First-principles data

crystal & space group & method & remark & energy of mixing from ZrSnSe4 and HfSnSe4 in the C2/m structure [meV/atom] \\
\hline
HfZrSn2Se8 & P-1, #2 & vdW-DF-cx & doubtful: it includes the strain energy of another functional's geometry & 0.170 \\